DFT results

Ba2NpO5 (C2/c) by r2SCAN → shortest Np–O distance 1.98 Å, shortest Ba–O distance 2.62 Å
Au3Ge4PdSr2 (P-4m2) by r2SCAN → ε″ (interband, 3 eV) 7.6, ε″ (interband, 5 eV) 6.7
Ag3CuHf2 (P4mm) by r2SCAN (remark: metallic, and in good metals electrons carry most of the heat) → B/G ratio 4.01, longitudinal acoustic velocity 3.91 km s⁻¹, transverse wave speed cT 1.69 km s⁻¹, average speed of sound 1.91 km s⁻¹, θ_Debye 219 K, glass limit of κ_lat 0.60 W/m·K
MnHf2S4 (C2/m) by r2SCAN → bulk modulus B0 76 GPa
MoO6Ra2Y (Immm) by r²SCAN+U shifted to the HSE06 gap → theoretical optical absorption onset relative to Eg 0.56 eV, direct absorption edge (α = 10 μm⁻¹) 1.65 eV, α_dir(589 nm) 0.50 per μm, η_max of an ideal 0.5 μm thick solar cell (direct transitions only) 10.5 %
CGa2La4 (I4/mmm) by r2SCAN → average Bader charge of La 1.34 e, average Bader charge of Ga -1.69 e, average Bader charge of C -1.98 e
BaBi2In (P4/mmm) by r²SCAN+rVV10 → Ba 5d projected DOS at the Fermi level (states/eV per Ba atom) 0.26, In 5s projected DOS at the Fermi level (states/eV per In atom) 0.094, In 5p projected DOS at the Fermi level (states/eV per In atom) 0.22, Bi 6s projected DOS at the Fermi level (states/eV per Bi atom) 0.027, Bi 6p projected DOS at the Fermi level (states/eV per Bi atom) 0.48
Mg5Pd2Pt (Pbam) by r2SCAN → Fermi-level density of states g(EF) in the presence of SOC 0.28 per eV per atom
Ca3Se8Y5 (R-3m) by r2SCAN → plasma frequency ωp 4.13 eV, rms band velocity at the Fermi level 6.50 ×10⁵ m/s, ρλ 19.9 ×10⁻¹⁶ Ω m², smallest principal plasma frequency 3.83 eV, largest principal plasma frequency 4.28 eV, resistivity scaling figure of merit ρλ for the best axis 18.7 ×10⁻¹⁶ Ω m²
Sr3VN3 (Cmcm) by r2SCAN → electron effective mass along the c axis 0.68 mₑ, effective mass of electrons along the crystallographic b axis 0.94 mₑ, electron effective mass me* along the a direction 4.0 mₑ
Sr2CuHfS5 (Cmc21) by r2SCAN → electronic density of states at the Fermi level N(EF) 0.33 per eV per atom
TaMnFe2C (P4/mmm) by r2SCAN → theoretical band gap including spin-orbit coupling 0.00 eV